Relaxed structures from a DFT study of Ga on As's site near the interface of Al2O3 on cation-terminated In0.5Ga0.5As(001)

They can include metastable forms and reference structures, such as a clean host or a free molecule. Learned potentials proposed many of the starting structures, and made any amorphous part.

A periodic cell (Al58As47Ga29H2In28O98, charge +3, net moment 1 μB), relaxed in r2SCAN:
262
Lattice="11.849 0 0 0 11.7451 0 0.4268 0.5867 31.418" pbc="T T T"
In 0.493 0.129 0.005
Ga 9.147 3.167 0.044
O 7.911 10.626 0.113
Ga 2.671 3.27 0.163
In 11.465 6.65 0.251
In 6.177 0.076 0.448
Ga 8.984 9.303 0.829
Ga 2.981 9.181 0.87
As 4.386 4.726 1.486
As 7.687 1.882 1.61
As 10.3 4.739 1.629
As 7.536 7.483 1.736
As 1.716 1.64 1.815
As 1.575 7.494 1.833
As 10.523 10.831 1.941
As 4.535 10.61 2.073
In 0.119 3.27 3.047
In 5.967 3.31 3.032
Ga 3.128 6.072 3.145
Ga 9.08 0.598 3.227
Ga 8.896 6.068 3.192
In 0.117 9.153 3.298
Ga 3.034 0.307 3.375
In 6.052 8.865 3.41
Ga 7.856 10.608 4.466
As 1.724 4.644 4.608
As 10.307 7.58 4.632
As 4.461 1.837 4.652
As 10.423 1.956 4.712
As 7.547 4.645 4.679
As 4.313 7.544 4.752
As 1.715 10.546 4.804
In 11.906 0.32 6.129
In 0.123 6.114 6.122
In 5.919 0.397 6.247
Ga 3.031 3.218 6.179
Ga 8.972 3.278 6.157
In 5.965 6.087 6.162
Ga 3.032 9.06 6.224
Ga 9.013 8.841 6.281
As 10.269 10.55 7.55
As 1.679 1.738 7.629
As 7.668 1.736 7.621
As 10.35 4.7 7.63
As 1.658 7.592 7.647
As 4.438 10.517 7.645
As 4.382 4.652 7.656
As 7.542 7.539 7.684
Ga 8.971 0.235 9.122
Ga 3.04 0.282 9.102
In 5.995 3.191 9.11
In 11.935 3.206 9.115
Ga 3.033 6.129 9.115
Ga 8.997 6.117 9.129
In 11.886 9.06 9.084
In 6.008 9.075 9.165
As 1.638 10.553 10.526
As 4.405 1.73 10.573
As 10.345 1.716 10.566
As 1.655 4.705 10.575
As 7.613 4.667 10.562
As 4.404 7.567 10.578
As 10.326 7.596 10.587
As 7.612 10.541 10.595
Ga 3.03 3.234 12.012
Ga 8.994 3.218 12.029
Ga 2.982 9.035 11.973
In 6.044 0.309 12.061
In 11.932 0.259 12.088
In 6.038 6.139 12.09
In 11.936 6.15 12.114
Ga 8.957 9.049 12.061
As 4.375 10.507 13.344
As 1.649 1.831 13.482
As 7.627 1.822 13.498
As 10.346 4.648 13.549
As 4.407 4.659 13.494
As 10.314 10.492 13.506
As 7.649 7.588 13.576
As 1.658 7.659 13.559
Ga 3.069 0.278 14.76
Ga 8.991 0.309 14.914
In 5.966 9.141 14.902
In 5.985 3.222 15.036
Ga 3.053 6.136 14.958
In 11.919 3.22 15.129
Ga 9.021 6.084 15.1
In 11.805 9.009 15.101
As 1.607 10.723 16.21
As 4.509 1.482 16.314
As 7.436 10.783 16.286
As 4.497 7.574 16.391
As 10.37 1.583 16.509
As 7.653 4.564 16.545
As 1.768 4.71 16.483
As 10.389 7.456 16.693
Ga 2.91 9.083 17.42
Ga 8.758 9.14 17.519
Ga 3.08 2.905 17.656
In 6.425 6.467 17.82
Ga 8.889 2.825 18.031
In 0.438 0.484 18.053
O 1.525 8.04 18.138
In 6.093 0.412 18.345
In 0.584 6.196 18.374
O 7.378 8.197 18.392
O 1.625 2.135 18.584
O 7.869 1.498 18.928
O 4.353 3.352 18.931
H 9.661 3.731 19.019
O 2.824 10.053 19.081
O 8.754 10.205 19.11
O 3.348 6.032 19.503
O 4.33 0.728 19.582
Al 1.362 9.016 19.592
O 5.749 10.295 19.665
O 0.753 4.622 19.784
Al 4.575 4.858 19.79
O 6.061 5.859 19.788
Al 7.239 9.326 19.779
O 11.505 9.346 19.817
O 11.684 11.773 19.967
Al 1.17 2.952 20.09
Al 10.206 10.662 20.136
Al 4.049 10.814 20.154
O 11.826 6.963 20.461
Al 4.399 2.262 20.59
Al 8.038 1.484 20.763
O 11.476 2.51 20.811
O 6.297 2.211 20.884
O 2.286 8.337 20.936
Al 3.113 6.828 21.001
O 9.597 0.498 21.117
O 2.628 2.935 21.088
O 7.209 8.228 21.195
Al 0.485 5.519 21.27
Al 11.025 8.348 21.328
O 4.775 4.035 21.367
Al 6.218 6.729 21.368
O 9.601 9.541 21.393
O 8.588 3.107 21.495
Al 11.441 0.868 21.661
O 3.215 10.624 21.792
Al 10.315 3.299 21.944
Al 6.733 3.697 21.906
O 7.364 11.929 21.918
O 2.15 5.672 21.999
O 4.569 6.937 21.98
O 4.332 1.19 22.161
O 10.984 4.917 22.24
O 1.277 0.932 22.385
Al 3.094 4.086 22.443
O 6.952 5.447 22.35
O 9.924 7.398 22.46
Al 8.519 8.559 22.495
O 0.359 9.064 22.508
Al 2.179 9.254 22.468
Al 6.007 1.085 22.62
Al 8.997 11.501 22.818
Al 2.896 12.103 22.823
O 10.879 11.446 23.036
O 11.037 2.306 23.232
O 6.538 2.7 23.353
Al 10.305 6.044 23.495
O 1.628 3.754 23.605
O 2.903 8.103 23.632
O 4.186 4.753 23.695
O 8.578 9.967 23.668
Al 1.081 2.064 23.794
Al 3.829 6.562 23.806
O 7.628 7.69 23.826
Al 11.83 10.228 23.814
O 8.849 1.182 23.952
Al 7.298 5.99 24.04
O 1.819 10.34 24.06
O 8.976 5.177 24.23
O 6.189 0.468 24.382
O 2.83 1.294 24.354
O 11.786 6.37 24.436
Al 7.344 1.793 24.61
Al 1.212 5.114 24.73
O 5.31 6.803 24.731
Al 10.341 1.673 24.887
Al 8.2 8.94 25.094
Al 2.431 8.989 25.098
O 12.119 1.456 25.231
Al 5.067 4.654 25.239
O 6.828 4.782 25.246
O 11.05 9.557 25.237
O 2.662 5.943 25.257
O 6.382 9.544 25.391
O 9.498 7.563 25.542
Al 8.565 4.14 25.696
Al 11.435 7.775 25.7
O 10.262 3.35 25.77
Al 3.725 1.461 25.877
Al 5.422 8.157 25.884
Al 6.099 11.221 25.852
O 4.657 3.026 25.967
O 7.848 2.523 26.086
O 1.275 8.323 26.221
O 3.758 8.757 26.219
O 9.778 0.495 26.264
O 1.063 4.307 26.312
O 4.598 11.802 26.548
O 8.617 9.695 26.698
Al 10.31 10.504 26.694
Al 0.768 1.051 26.836
O 4.562 5.357 26.912
Al 2.648 5.106 27.021
O 11.165 6.575 27.047
Al 9.401 6.65 27.045
O 2.424 1.489 27.119
Al 11.441 3.668 27.076
O 6.59 7.476 27.086
O 12.12 11.18 27.068
O 8.763 5.031 27.245
O 6.97 12.042 27.21
Al 8.484 1.259 27.348
Al 2.625 8.097 27.598
Al 4.89 3.659 27.733
O 11.592 2.08 27.88
O 1.946 6.452 27.992
Al 7.652 8.829 28.03
Al 5.622 6.329 28.121
O 3.132 3.808 28.221
O 10.838 9.454 28.217
Al 5.434 12.097 28.347
Al 12.131 6.214 28.438
O 4.187 7.566 28.419
O 4.946 2.088 28.473
O 8.881 2.647 28.549
O 6.307 4.604 28.477
O 8.885 7.456 28.464
O 6.089 9.722 28.459
Al 12.227 10.417 28.619
Al 3.117 1.946 28.741
Al 8.054 4.203 28.692
O 11.76 4.505 28.681
O 1.972 9.524 28.717
O 9.248 12.026 28.8
Al 10.527 1.445 29.198
O 3.731 11.9 29.153
Al 5.218 8.567 29.431
Al 10.007 8.474 29.454
O 8.448 9.481 29.544
O 6.205 7.11 29.744
O 11.449 7.188 29.68
O 11.748 11.777 29.729
Al 3.047 10.472 29.774
Al 8.078 11.145 29.763
O 6.53 12.03 29.841
O 1.77 2.139 29.931
Al 0.659 3.533 29.982
O 8.366 4.755 30.404
O 10.922 2.681 30.568
O 4.213 9.385 30.603
H 4.201 3.239 30.678
O 1.498 4.627 31.073
O 10.481 8.83 31.191
O 2.197 10.804 31.29
In 6.977 6.188 31.392

A periodic cell (Al58As47Ga29H2In28O98, charge +4), relaxed in r2SCAN:
262
Lattice="11.849 0 0 0 11.7451 0 0.4268 0.5867 31.418" pbc="T T T"
In 6.492 5.461 0.014
O 7.536 10.432 0.045
Ga 9.118 3.135 0.066
Ga 2.58 3.269 0.186
In 6.075 0.131 0.346
In 11.628 6.393 0.256
Ga 8.821 9.132 0.356
Ga 2.939 9.209 0.854
As 4.314 4.684 1.507
As 7.58 1.884 1.56
As 7.583 7.355 1.635
As 10.274 4.66 1.673
As 10.309 10.673 1.745
As 1.649 1.601 1.816
As 1.598 7.474 1.829
As 4.481 10.683 2.042
In 5.735 8.592 2.927
Ga 9.031 0.543 2.993
In 0.044 3.166 3.102
In 5.885 3.272 3.063
Ga 3.085 6.043 3.188
Ga 8.893 6.015 3.223
In 11.838 9.111 3.174
Ga 2.941 0.279 3.414
As 1.676 4.588 4.622
As 10.287 7.54 4.632
As 4.397 1.795 4.671
As 10.297 1.781 4.703
As 7.513 4.591 4.669
As 1.603 10.473 4.743
Ga 8.031 10.736 4.74
As 4.322 7.519 4.777
Ga 8.929 3.209 6.15
In 0.093 6.092 6.115
In 11.879 0.251 6.162
In 5.885 0.368 6.241
Ga 3.005 3.193 6.197
In 5.997 6.066 6.185
Ga 8.95 8.889 6.224
Ga 2.982 9.057 6.191
As 1.649 1.709 7.623
As 7.641 1.682 7.632
As 4.373 4.634 7.643
As 10.328 4.646 7.597
As 1.653 7.555 7.625
As 4.405 10.486 7.626
As 10.285 10.484 7.6
As 7.564 7.532 7.68
Ga 8.978 0.192 9.138
Ga 3.019 0.256 9.104
In 5.974 3.166 9.119
In 11.913 3.178 9.119
Ga 3.027 6.103 9.115
Ga 8.995 6.08 9.115
In 11.907 9.013 9.113
In 5.993 9.041 9.152
As 1.638 10.527 10.539
As 4.384 1.707 10.57
As 10.327 1.696 10.575
As 7.604 4.646 10.551
As 1.637 4.684 10.564
As 4.391 7.546 10.575
As 10.319 7.556 10.58
As 7.59 10.513 10.59
Ga 3.018 3.218 12.015
Ga 8.984 3.198 12.041
Ga 2.987 9.017 11.99
In 11.929 0.24 12.095
In 6.037 0.288 12.066
In 6.035 6.119 12.089
In 11.934 6.125 12.126
Ga 8.947 9.018 12.057
As 4.368 10.498 13.355
As 1.636 1.824 13.483
As 7.609 1.811 13.503
As 4.392 4.653 13.488
As 10.298 10.476 13.498
As 10.332 4.637 13.553
As 1.645 7.649 13.562
As 7.632 7.577 13.576
Ga 3.061 12.016 14.766
Ga 8.988 0.297 14.914
In 5.972 9.144 14.916
In 5.965 3.211 15.04
Ga 3.047 6.129 14.962
In 11.926 3.222 15.138
Ga 9.003 6.07 15.102
In 11.795 9.004 15.104
As 1.592 10.723 16.212
As 4.493 1.477 16.322
As 7.44 10.783 16.305
As 4.487 7.578 16.391
As 10.367 1.583 16.5
As 7.631 4.563 16.546
As 1.759 4.725 16.495
As 10.365 7.455 16.694
Ga 2.894 9.08 17.427
Ga 8.752 9.145 17.538
Ga 3.083 2.921 17.652
In 6.422 6.481 17.824
Ga 8.889 2.828 18.024
In 0.446 0.499 18.056
O 1.508 8.04 18.148
In 6.096 0.416 18.342
In 0.516 6.216 18.351
O 7.372 8.204 18.416
O 1.628 2.152 18.587
O 7.875 1.505 18.93
O 4.363 3.364 18.929
H 9.668 3.742 19.001
O 2.81 10.059 19.081
O 8.755 10.204 19.137
O 3.4 6.061 19.498
O 4.332 0.739 19.579
Al 1.348 9.014 19.601
O 5.742 10.301 19.674
O 0.768 4.657 19.774
Al 4.603 4.869 19.785
O 6.097 5.861 19.798
Al 7.234 9.339 19.799
O 11.492 9.363 19.837
O 11.687 11.788 19.968
Al 1.179 2.983 20.085
Al 10.206 10.681 20.149
Al 4.042 10.825 20.146
O 11.825 6.995 20.475
Al 4.401 2.277 20.581
Al 8.054 1.495 20.763
O 11.487 2.536 20.808
O 6.307 2.212 20.891
O 2.295 8.353 20.941
Al 3.142 6.853 20.988
O 9.612 0.522 21.126
O 2.64 2.969 21.084
O 7.224 8.251 21.228
Al 0.511 5.55 21.262
O 4.803 4.05 21.364
Al 6.242 6.744 21.37
Al 11.024 8.377 21.351
O 9.606 9.596 21.449
O 8.598 3.128 21.49
Al 11.448 0.891 21.654
O 3.215 10.651 21.788
Al 10.327 3.324 21.937
Al 6.744 3.716 21.896
O 7.38 11.934 21.92
O 2.176 5.702 21.992
O 4.594 6.972 21.985
O 4.333 1.217 22.158
O 11.01 4.94 22.233
O 1.279 0.959 22.379
Al 3.115 4.114 22.439
O 6.985 5.467 22.356
O 9.921 7.423 22.481
Al 8.521 8.588 22.538
O 0.372 9.089 22.521
Al 2.19 9.28 22.464
Al 6.016 1.113 22.59
Al 9.012 11.496 22.819
Al 2.898 12.134 22.816
O 10.892 11.478 23.057
O 11.04 2.333 23.233
O 6.556 2.724 23.347
Al 10.345 6.061 23.487
O 1.64 3.783 23.599
O 2.927 8.142 23.634
O 4.213 4.802 23.678
O 8.588 9.986 23.726
Al 1.075 2.095 23.784
Al 3.852 6.605 23.779
Al 11.851 10.258 23.82
O 7.64 7.708 23.883
O 8.856 1.181 23.958
Al 7.384 5.989 24.03
O 1.84 10.38 24.061
O 9.03 5.182 24.242
O 2.823 1.35 24.339
O 6.179 0.493 24.358
O 11.818 6.408 24.426
Al 7.351 1.805 24.593
Al 1.228 5.138 24.718
O 5.295 6.819 24.781
Al 10.346 1.664 24.88
Al 2.467 9.036 25.093
O 12.123 1.471 25.231
Al 5.088 4.773 25.233
O 2.685 5.956 25.249
Al 8.232 8.954 25.157
O 11.077 9.572 25.245
O 6.862 4.822 25.253
O 6.409 9.583 25.467
O 9.531 7.573 25.588
Al 8.58 4.13 25.7
Al 11.484 7.803 25.706
O 10.262 3.336 25.77
Al 6.054 11.27 25.819
Al 3.693 1.574 25.855
Al 5.462 8.175 25.917
O 4.623 3.143 25.968
O 7.836 2.517 26.089
O 1.325 8.359 26.222
O 3.804 8.827 26.213
O 1.062 4.349 26.31
O 9.781 12.225 26.281
O 4.573 11.911 26.532
Al 10.362 10.499 26.717
Al 0.758 1.076 26.842
O 8.686 9.671 26.792
O 4.591 5.461 26.946
Al 2.677 5.163 26.979
O 11.244 6.572 27.032
O 2.399 1.584 27.11
Al 11.449 3.654 27.063
Al 9.488 6.61 27.055
O 12.141 11.198 27.079
O 6.663 7.542 27.156
O 6.918 12.04 27.199
Al 8.458 1.218 27.346
O 8.803 5.013 27.256
Al 2.689 8.173 27.602
Al 4.876 3.772 27.724
O 11.555 2.068 27.894
O 2.051 6.509 27.982
Al 7.873 8.721 28.128
O 3.113 3.901 28.217
Al 5.668 6.385 28.158
O 10.967 9.377 28.203
Al 5.38 0.555 28.288
Al 0.395 6.177 28.386
O 4.303 7.742 28.419
O 4.9 2.226 28.479
O 8.879 2.612 28.547
O 6.333 4.646 28.475
O 9.033 7.389 28.527
Al 0.429 10.429 28.622
Al 3.072 2.059 28.73
Al 8.066 4.181 28.689
O 11.766 4.499 28.658
O 2.039 9.58 28.708
O 6.529 9.713 28.848
O 9.119 11.961 28.821
O 3.713 11.989 29.113
Al 10.42 1.411 29.179
Al 10.263 8.358 29.491
Al 5.345 8.606 29.542
Al 7.818 10.974 29.636
O 11.635 7.11 29.679
O 8.797 9.439 29.746
O 11.699 11.767 29.721
O 6.213 7.074 29.817
Al 3.095 10.543 29.759
O 6.441 12.166 29.752
O 1.734 2.183 29.938
Al 0.581 3.531 29.986
O 8.345 4.713 30.415
O 10.869 2.658 30.566
O 4.277 9.483 30.611
H 4.111 3.259 30.686
O 1.41 4.662 31.081
O 10.666 8.637 31.268
O 2.192 10.837 31.256
In 0.863 0.716 31.404

A periodic cell (Al58As47Ga29H2In28O98, charge +4), relaxed in r2SCAN:
262
Lattice="11.849 0 0 0 11.7451 0 0.4268 0.5867 31.418" pbc="T T T"
In 0.494 0.139 0.001
Ga 9.141 3.182 0.035
O 7.912 10.642 0.116
Ga 2.66 3.271 0.152
In 11.475 6.646 0.248
In 6.174 0.084 0.452
Ga 8.983 9.31 0.814
Ga 2.976 9.178 0.865
As 4.384 4.723 1.474
As 7.681 1.897 1.595
As 10.302 4.737 1.62
As 7.548 7.476 1.719
As 1.717 1.633 1.813
As 1.579 7.489 1.83
As 10.51 10.827 1.955
As 4.542 10.602 2.074
In 0.111 3.259 3.037
In 5.96 3.311 3.022
Ga 3.133 6.063 3.134
Ga 9.066 0.618 3.202
Ga 8.899 6.057 3.179
In 0.117 9.143 3.29
Ga 3.032 0.293 3.371
In 6.044 8.826 3.382
Ga 7.859 10.609 4.447
As 4.464 1.825 4.634
As 1.735 4.623 4.589
As 10.313 7.558 4.614
As 10.421 1.941 4.706
As 7.551 4.633 4.666
As 4.318 7.522 4.754
As 1.717 10.528 4.797
In 11.903 0.297 6.115
Ga 8.975 3.269 6.144
In 0.133 6.096 6.089
In 5.936 0.385 6.212
Ga 3.034 3.192 6.159
In 5.97 6.06 6.158
Ga 8.997 8.809 6.247
Ga 3.035 9.04 6.216
As 10.256 10.525 7.522
As 1.685 1.711 7.61
As 7.671 1.72 7.601
As 4.382 4.619 7.641
As 10.369 4.685 7.602
As 1.66 7.563 7.63
As 4.453 10.502 7.613
As 7.548 7.51 7.674
Ga 3.049 0.247 9.074
Ga 8.972 0.215 9.097
In 5.995 3.155 9.093
In 11.944 3.184 9.085
Ga 3.029 6.091 9.093
Ga 9.019 6.092 9.101
In 11.872 9.028 9.052
In 6.011 9.055 9.136
As 10.349 1.701 10.533
As 7.642 4.629 10.516
As 4.4 7.544 10.536
As 1.642 10.513 10.488
As 4.408 1.689 10.557
As 1.661 4.663 10.567
As 10.329 7.567 10.58
As 7.605 10.527 10.57
Ga 2.976 8.99 11.939
In 11.944 0.229 12.032
Ga 3.034 3.182 11.999
Ga 9.005 3.188 12.01
In 6.074 6.12 11.998
Ga 8.946 9.028 12.033
In 6.048 0.276 12.06
In 11.942 6.11 12.096
As 4.359 10.466 13.317
As 4.482 4.617 13.401
As 10.294 10.504 13.45
As 1.645 1.773 13.474
As 7.637 1.801 13.484
As 10.332 4.636 13.545
As 1.657 7.625 13.542
As 7.6 7.591 13.533
Ga 3.159 6.105 14.843
Ga 3.04 11.931 14.766
Ga 8.989 0.284 14.922
In 5.922 9.105 14.909
In 6.009 3.212 15.022
In 11.764 8.998 15.041
In 11.808 3.077 15.095
Ga 8.988 6.104 15.061
As 1.987 4.405 16.195
As 1.584 10.627 16.223
As 4.598 1.362 16.254
As 7.373 10.794 16.268
As 4.449 7.533 16.414
As 7.671 4.558 16.535
As 10.383 1.466 16.585
As 10.297 7.537 16.612
Ga 2.861 9.037 17.543
Ga 8.724 9.175 17.528
Ga 3.193 2.68 17.675
In 6.461 6.48 17.796
Ga 8.918 2.81 18.033
In 0.555 0.349 18.146
O 1.477 7.851 18.179
In 1.653 5.786 18.255
In 6.131 0.398 18.398
O 7.356 8.224 18.416
O 1.649 2.114 18.602
O 7.874 1.515 18.949
O 4.359 3.381 18.927
H 9.668 3.739 19.012
O 3.02 10.083 18.986
O 8.717 10.246 19.115
O 3.371 6.04 19.525
O 4.344 0.784 19.58
Al 0.908 8.417 19.729
O 5.809 10.38 19.723
O 0.803 4.666 19.79
Al 4.638 4.851 19.808
O 6.064 5.9 19.783
O 11.269 9.298 19.809
Al 7.242 9.356 19.807
O 11.682 11.74 20.028
Al 1.187 2.959 20.103
Al 4.068 10.842 20.137
Al 10.142 10.72 20.154
Al 4.418 2.279 20.629
O 11.885 7.121 20.656
Al 8.037 1.52 20.786
O 11.485 2.548 20.803
O 6.305 2.254 20.902
O 2.287 8.37 20.866
O 9.598 0.564 21.122
O 2.646 2.959 21.095
Al 3.139 6.885 21.056
O 7.197 8.261 21.222
Al 0.481 5.574 21.269
O 4.78 4.067 21.383
Al 6.239 6.75 21.374
O 8.588 3.151 21.509
Al 10.887 8.458 21.457
O 9.498 9.692 21.497
Al 11.437 0.902 21.68
O 3.224 10.659 21.776
Al 10.318 3.337 21.938
Al 6.767 3.72 21.939
O 7.365 11.959 21.932
O 2.164 5.696 21.978
O 4.596 6.963 21.98
O 4.337 1.212 22.18
O 10.953 4.981 22.202
O 1.278 0.967 22.39
O 6.958 5.476 22.368
Al 2.16 9.309 22.402
Al 3.09 4.113 22.454
O 9.833 7.467 22.503
O 0.333 9.17 22.49
Al 8.424 8.634 22.568
Al 6.009 1.101 22.65
Al 8.993 11.507 22.826
Al 2.893 12.118 22.833
O 10.868 11.506 23.072
O 11.041 2.353 23.226
O 6.536 2.724 23.376
Al 10.274 6.085 23.493
O 1.614 3.797 23.597
O 2.87 8.123 23.574
O 4.176 4.779 23.708
O 8.531 10.021 23.747
Al 1.085 2.099 23.801
Al 3.807 6.587 23.845
Al 11.847 10.306 23.842
O 8.845 1.216 23.947
O 7.581 7.733 23.879
O 1.838 10.386 24.04
Al 7.265 6.03 24.07
O 8.958 5.219 24.241
O 6.186 0.49 24.401
O 2.826 1.33 24.357
O 11.766 6.409 24.416
Al 7.347 1.81 24.629
Al 1.19 5.152 24.731
O 5.301 6.833 24.737
Al 10.337 1.694 24.879
Al 2.426 9.009 25.057
O 12.116 1.477 25.227
Al 5.064 4.643 25.244
Al 8.179 8.972 25.153
O 11.047 9.597 25.236
O 6.818 4.799 25.258
O 2.639 5.989 25.25
O 6.37 9.574 25.432
O 9.49 7.602 25.558
Al 8.563 4.164 25.698
Al 11.423 7.815 25.699
O 10.261 3.376 25.762
Al 3.715 1.475 25.886
Al 5.418 8.181 25.9
Al 6.091 11.249 25.872
O 4.653 3.032 25.976
O 7.847 2.55 26.099
O 1.27 8.355 26.192
O 3.746 8.779 26.183
O 9.77 0.522 26.263
O 1.057 4.334 26.306
O 4.587 11.822 26.565
O 8.615 9.723 26.741
Al 10.303 10.534 26.707
Al 0.758 1.077 26.839
O 4.55 5.369 26.902
Al 2.641 5.129 27.023
O 11.166 6.599 27.037
O 2.414 1.509 27.127
Al 11.434 3.693 27.074
Al 9.401 6.672 27.053
O 6.604 7.489 27.083
O 12.108 11.207 27.071
O 8.766 5.051 27.248
O 6.961 12.073 27.224
Al 8.481 1.28 27.354
Al 2.62 8.129 27.571
Al 4.88 3.678 27.739
O 11.584 2.105 27.881
O 1.945 6.484 27.979
Al 5.622 6.343 28.108
Al 7.659 8.837 28.061
O 3.122 3.831 28.223
O 10.844 9.466 28.219
Al 12.132 6.237 28.43
O 4.193 7.597 28.379
Al 5.428 12.13 28.361
O 4.936 2.114 28.488
O 6.302 4.621 28.467
O 8.891 7.467 28.48
O 6.105 9.73 28.483
O 8.881 2.663 28.557
Al 12.227 10.437 28.619
Al 3.108 1.965 28.748
Al 8.05 4.219 28.689
O 11.761 4.529 28.677
O 1.975 9.548 28.701
O 9.246 12.038 28.799
Al 10.518 1.466 29.198
O 3.727 11.921 29.165
Al 5.211 8.576 29.427
Al 10.02 8.486 29.463
O 8.463 9.491 29.57
O 6.187 7.114 29.74
O 11.456 7.202 29.679
O 11.745 11.796 29.731
Al 3.044 10.486 29.772
Al 8.075 11.157 29.764
O 6.528 12.048 29.847
O 1.762 2.16 29.936
Al 0.65 3.553 29.98
O 8.356 4.77 30.402
O 10.917 2.699 30.566
O 4.202 9.388 30.598
H 4.196 3.24 30.676
O 1.492 4.642 31.076
O 10.5 8.838 31.198
O 2.192 10.808 31.291
In 6.962 6.188 31.383
